Calculations on Co4Ni5 [I4/mmm] with PBEsol yield a cell volume per atom of 10.4 Å^3/atom.

Calculations on VTaCu₆Te₈ [P-4m2, #115] (biaxially strained by +3% in the (110) plane) with HSE06 yield a cell volume per atom of 28.1 Å^3/atom.